First-principles data

| crystal | space group | case | functional | net spin moment [Bohr magnetons per atom] |
|---|---|---|---|---|
| AlB2-type CrB2 | - | - | DFT (r2SCAN) | 0.7 |
| tetragonal MnPd5Bi intermetallic | P4/mmm | moments aligned ↑↑↓ | DFT-PBEsol | 0.2 |